Computed values

the reaction Mo(CH2CHCH2)Cp(CO)2* → Mo(CH2CHCH)Cp(CO)2* + H* on Mo(110) precovered with 9.1 CO per nm², 1.75 nm² cell | harmonic transition-state theory on optB88-vdW//rev-vdW-DF2 (remark: the same calculation in rev-vdW-DF2 missed its lab check on clean surfaces' barriers; any barrier to entering the layer is left out; may be too fast, as any rise to the separated fragments isn't counted) | log10 of the reactive sticking coefficient at 300 °C, neglecting site blocking by the layer 0.0
HCOOH(ads) → HCO(ads) + OH(ads) on Ru(0001) at a p-cymene precoverage of 0.6 nm⁻², 1.59 nm² cell, cymene: p-cymene | harmonic transition-state theory on optB88-vdW//rev-vdW-DF2 (remark: the same calculation in rev-vdW-DF2 missed its lab check on clean surfaces' barriers; any barrier to entering the layer is left out) | log10 of the reactive sticking coefficient at 300 °C, neglecting site blocking by the layer -0.1
H2O(a) → OH(a) + H(a) on Ir(111) precovered with 1.9 hexafluoroacetylacetonato ligands/nm², 1.61 nm² cell, hfac: hexafluoroacetylacetonate | harmonic transition-state theory on rev-vdW-DF2 (remark: this method missed its lab check on clean surfaces' barriers; the layer rearranges into a higher form than its reference, and a lower one may exist; any barrier to entering the layer is left out) | log10 of the reactive sticking coefficient at 300 °C, neglecting site blocking by the layer -4.3